According to r²SCAN+rVV10, Li2La2AsI5 (space group Cmmm) has a mean electron effective mass of 0.28 electron masses.
At the r²SCAN, without spin-orbit coupling level, K3Au3P2 (space group R-3m) shows a mean electron effective mass of 0.38 electron masses.
At the r²SCAN level, La2Cd3Sn3O12 (space group P-1) shows a mean electron effective mass of 0.30 electron masses.
At the r²SCAN+rVV10 level, In2SeS (space group Pmma) shows a mean electron effective mass of 0.29 electron masses.
According to r²SCAN, Ba2HfSnO6 (space group I4/mmm) has a mean electron effective mass of 0.48 electron masses.
According to r²SCAN, Pb6B10O21 (space group P-1) has a mean electron effective mass of 1.54 electron masses.
According to r²SCAN, InAlTeO6 (space group P312) has a mean electron effective mass of 0.26 electron masses.
At the HSE06 with spin-orbit coupling where it matters level, Sr3PbS4 (space group I4/mmm) (carriers: both) shows a mean electron effective mass of 0.22 electron masses.
According to r²SCAN, Ac3InO6 (space group R-3) has a mean electron effective mass of 0.39 electron masses.
According to r²SCAN+rVV10, InAlSe3 (space group Cmc21) has a mean electron effective mass of 0.23 electron masses.
At the r²SCAN+rVV10 level, Ba2Sn (space group Pnma) shows a mean electron effective mass of 0.31 electron masses.
At the r²SCAN+rVV10 level, double perovskite Sr2AlTaO6 shows a mean electron effective mass of 0.98 electron masses.